{"formula": "Ag4AlIn3Se8", "sg": "C2", "xc": "HSE06 hybrid DFT", "calculated E_g [eV]": 1.26}
{"formula": "(110) IrPtSi surface", "sg": "F-43m", "case": "9.9 Å thick film", "xc": "HSE06 hybrid DFT", "calculated E_g [eV]": 0.00}
{"formula": "(110) Ni5As2 surface", "sg": "Ibam", "case": "10.3 Å thick film", "xc": "DFT-LDA", "calculated E_g [eV]": 0.00}
{"formula": "RuIrO4", "sg": "I41md", "xc": "PBEsol+DMFT", "calculated E_g [eV]": 0.00}
{"formula": "barium zirconium oxide (BaZrO3)", "sg": "R-3", "xc": "DFT-LDA", "calculated E_g [eV]": 4.22, "measured": "BaZrO3 (cubic perovskite, Pm-3m): band gap = 5.3 eV"}
{"formula": "Ca2LuSbO6", "sg": "R-3", "case": "(11-20) surface, 11.4 Å film", "xc": "HSE06 hybrid DFT", "calculated E_g [eV]": 3.97}
{"formula": "Sc3Ta2NbC6", "case": "(010) film, about 14 Å thick ({11-20} on the underlying hexagonal axes), with Hf for the outermost Sc", "xc": "DFT (PBEsol)", "calculated E_g [eV]": 0.00}
{"formula": "CaBiO3", "sg": "R-3", "xc": "r2SCAN meta-GGA", "calculated E_g [eV]": 1.10}
{"formula": "(001) ZrTi3Nb3 surface", "sg": "P21/m", "case": "14.6 Å thick film", "xc": "DFT (PBEsol)", "calculated E_g [eV]": 0.00}
{"formula": "(11-20) TiMo2RuN4 surface", "sg": "P-3m1", "case": "7.1 Å thick film", "xc": "DFT (PBEsol)", "calculated E_g [eV]": 0.00}
{"formula": "(010) CsHgBrI2 surface", "sg": "P21/m", "case": "10.1 Å thick film", "xc": "HSE06 hybrid DFT", "calculated E_g [eV]": 3.26}
{"formula": "(11-20) Hf4C2SbAs surface", "sg": "P-6m2", "case": "6.7 Å thick film", "xc": "r2SCAN meta-GGA", "calculated E_g [eV]": 0.00}
{"formula": "cobalt metal (Co)", "sg": "P6/mmm", "xc": "HISS", "calculated E_g [eV]": 0.00, "measured": "Co (P63/mmc): band gap = 0 eV (a metal, no gap)"}
{"formula": "(100) HfTiS4 surface", "sg": "P21", "case": "11.6 Å thick film", "xc": "r2SCAN meta-GGA", "calculated E_g [eV]": 0.74}
{"formula": "(110) ZrAg5 surface", "sg": "C2/m", "case": "11.0 Å thick film", "xc": "HSE06 hybrid DFT", "calculated E_g [eV]": 0.00}
{"formula": "(11-20) Ba2NiP surface", "sg": "R3m", "case": "8.2 Å thick film", "xc": "HSE06 hybrid DFT", "calculated E_g [eV]": 0.00}
{"formula": "(110) L21 ScNi2Al surface", "case": "6.3 Å thick film", "xc": "HSE06 hybrid DFT", "calculated E_g [eV]": 0.00}
{"formula": "Ba2PoMnO6", "sg": "Fm-3m", "xc": "HSE06 hybrid DFT", "remark": "not the ground state", "calculated E_g [eV]": 1.21}
{"formula": "(11-20) Pb2SnS2Te surface", "sg": "P-3m1", "case": "8.5 Å thick film", "xc": "HSE06 hybrid DFT", "calculated E_g [eV]": 1.59}
{"formula": "(11-20) TaNiSi surface", "sg": "R-3m", "case": "7.7 Å thick film", "xc": "r2SCAN+rVV10", "calculated E_g [eV]": 0.00}
{"formula": "sodium trifluorocuprate (NaCuF3)", "sg": "Pnma", "case": "(001) surface, 5.4 Å thick film", "xc": "HSE12s", "calculated E_g [eV]": 6.12}
{"formula": "YIrO4", "sg": "P21/c", "xc": "HSE06 hybrid DFT", "calculated E_g [eV]": 0.00}
{"formula": "(010) W4Mo4Cr surface", "sg": "Fmmm", "case": "14.0 Å thick film", "xc": "HSE06 hybrid DFT", "calculated E_g [eV]": 0.00}
{"formula": "(010) La2CoPtO6 surface", "sg": "P21/c", "case": "5.8 Å thick film", "xc": "HSE06 hybrid DFT", "calculated E_g [eV]": 1.07}